DFT results

formula & symmetry & functional & magnetic moment [μB/atom] \\
\hline
Ti4GaAlN2 & #187 & DFT (r2SCAN) & 0.0 \\
NaSnI3 & #161 & r2SCAN+rVV10 & 0.0 \\
Nb3SeI7 & P3m1 & r2SCAN+D4 & 0.0 \\
Sr2AsH & R-3m & DFT (r2SCAN) & 0.0 \\
CsLuInF7 & #99 & DFT (r2SCAN) & 0.0 \\
NbSb2 & C2/m & vdW-DF3-opt2 & 0.0 \\
CaTe2Br & #63 & DFT (LDA) & 0.0 \\
LiIn(TeO3)2 & #143 & DFT (r2SCAN) & 0.0 \\
chalcopyrite MnGeAs2 & - & DFT (r2SCAN) & 0.0 \\
InZrN2 & #166 & DFT-PBE & 0.0 \\
Sr2Pd2Zn & #71 & DFT (r2SCAN) & 0.0 \\
Ba2InSbSe5 & #36 & HSE06+D3 & 0.0 \\